According to DFT-PBEsol, tin-doped HfO₂ in the polar Pca2_1 phase, Sn on 6.25% of cation sites (single-domain (001) epitaxial film at 0% in-plane biaxial strain, single Hf₃₀Sn₂O₆₄ SQS, 1 ∥ long axis, 3 ∥ polarization defined relative to the fluorite phase) (remark: not checked against measurements) has a second-order elastic constant C44 of 91 GPa, a second-order elastic constant C55 of 86 GPa and a second-order elastic constant C66 of 130 GPa.

According to DFT-PBEsol, polar orthorhombic (Pca21) Hf0.5Zr0.5O2 with Sr on 6.25% of the cation sites and Nb on 12.5% of the cation sites (stress-free, one quasi-random Hf13Zr13Nb4Sr2O64 cell, single domain, axis 1 the long one and 3 along the polarization as counted from fluorite) (remark: not checked against measurements) has a second-order elastic constant C44 of 73 GPa, a second-order elastic constant C55 of 69 GPa and a second-order elastic constant C66 of 101 GPa.

According to r2SCAN+rVV10, polar orthorhombic Hf₀.₂₅Zr₀.₇₅O₂ (space group 29) with cation-site Y at 6.25% and compensating O vacancies on 1.56% of the O sublattice (zero stress, single Zr₂₃Hf₇Y₂O₆₃ SQS, single domain, axis 1 ∥ long axis, axis 3 ∥ P (fluorite reference)) (remark: not checked against measurements) has a second-order elastic constant C44 of 84 GPa, a second-order elastic constant C55 of 80 GPa and a second-order elastic constant C66 of 115 GPa.

According to r2SCAN+rVV10, polar orthorhombic Hf₀.₇₅Zr₀.₂₅O₂ (space group 29) with cation-site Mg at 3.12% and compensating O vacancies on 1.56% of the O sublattice (zero stress, single Hf₂₃Zr₈MgO₆₃ SQS, single domain, axis 1 ∥ long axis, axis 3 ∥ P (fluorite reference)) (remark: not checked against measurements) has a second-order elastic constant C44 of 89 GPa, a second-order elastic constant C55 of 88 GPa and a second-order elastic constant C66 of 126 GPa.

At the DFT-PBEsol level, polar orthorhombic ZrO₂ (space group 29) with cation-site Al at 12.5% and compensating O vacancies on 3.12% of the O sublattice (single-domain (001) epitaxial film at +2% in-plane biaxial strain, single Zr₂₈Al₄O₆₂ SQS, 1 ∥ long axis, 3 ∥ polarization defined relative to the fluorite phase) (remark: not checked against measurements; the polar phase is strongly distorted; a more distorted form of the stress-free polar phase is lower) shows a second-order elastic constant C44 of 65 GPa, a second-order elastic constant C55 of 18 GPa and a second-order elastic constant C66 of 53 GPa.

At the DFT-HSE06 level, titanium-doped Hf₀.₇₅Zr₀.₂₅O₂ in the polar Pca2_1 phase, Ti on 3.12% of cation sites (zero stress, single Hf₂₃Zr₈TiO₆₄ SQS, single domain, axis 1 ∥ long axis, axis 3 ∥ P (fluorite reference)) (remark: not checked against measurements) shows a second-order elastic constant C44 of 94 GPa, a second-order elastic constant C55 of 82 GPa and a second-order elastic constant C66 of 128 GPa.

At the DFT-PBEsol level, Pca2₁ ZrO₂ with 3.12% V on cation sites and 1.56% N on anion sites (zero stress, single Zr₃₁VO₆₃N SQS, single domain, axis 1 ∥ long axis, axis 3 ∥ P (fluorite reference)) (remark: not checked against measurements) shows a second-order elastic constant C44 of 78 GPa, a second-order elastic constant C55 of 76 GPa and a second-order elastic constant C66 of 114 GPa.

According to DFT-r2SCAN, Pca2₁ ZrO₂ with 3.12% La on cation sites and 1.56% H on anion sites (zero stress, single Zr₃₁LaO₆₃H SQS, single domain, axis 1 ∥ long axis, axis 3 ∥ P (fluorite reference)) (remark: not checked against measurements) has a second-order elastic constant C44 of 85 GPa, a second-order elastic constant C55 of 80 GPa and a second-order elastic constant C66 of 115 GPa.

According to DFT-PBEsol, o-HfO₂ (Pca2_1) anion-codoped with N (1.56% of the anion sites) and H (1.56% of the anion sites) (fully relaxed (zero stress), Hf₃₂O₆₂NH supercell, single ferroelectric domain, Voigt axes 1 ∥ long lattice vector and 3 ∥ P counted from fluorite) (remark: not checked against measurements) has a second-order elastic constant C44 of 88 GPa, a second-order elastic constant C55 of 92 GPa and a second-order elastic constant C66 of 130 GPa.

According to r2SCAN+rVV10, polar o-Hf₀.₅Zr₀.₅O₂ co-doped on the cation sublattice with Sc (9.38%) and V (9.38%) (zero stress, single Hf₁₃Zr₁₃Sc₃V₃O₆₄ SQS, single domain, axis 1 ∥ long axis, axis 3 ∥ P (fluorite reference)) (remark: not checked against measurements) has a second-order elastic constant C44 of 74 GPa, a second-order elastic constant C55 of 30 GPa and a second-order elastic constant C66 of 70 GPa.

At the DFT-r2SCAN level, polar orthorhombic (Pca21) Hf0.5Zr0.5O2 with Mg on 6.25% of the cation sites and compensating vacancies on 3.12% of the O sites ((111) film at -2% biaxial strain, one quasi-random Hf15Zr15Mg2O62 cell, single domain, axis 1 the long one and 3 along the polarization as counted from fluorite) (remark: not checked against measurements) shows a second-order elastic constant C44 of 77 GPa, a second-order elastic constant C55 of 78 GPa and a second-order elastic constant C66 of 98 GPa.

At the DFT-HSE06 level, polar orthorhombic Hf₀.₅Zr₀.₅O₂ (space group 29) with cation-site Ho at 12.5% and compensating O vacancies on 3.12% of the O sublattice (zero stress, single Hf₁₄Zr₁₄Ho₄O₆₂ SQS, single domain, axis 1 ∥ long axis, axis 3 ∥ P (fluorite reference)) (remark: not checked against measurements) shows a second-order elastic constant C44 of 76 GPa, a second-order elastic constant C55 of 57 GPa and a second-order elastic constant C66 of 97 GPa.

At the DFT-HSE06 level, polar orthorhombic HfO₂ (space group 29) with cation-site Tm at 6.25% and compensating O vacancies on 1.56% of the O sublattice (zero stress, single Hf₃₀Tm₂O₆₃ SQS, single domain, axis 1 ∥ long axis, axis 3 ∥ P (fluorite reference)) (remark: not checked against measurements) shows a second-order elastic constant C44 of 92 GPa, a second-order elastic constant C55 of 80 GPa and a second-order elastic constant C66 of 121 GPa.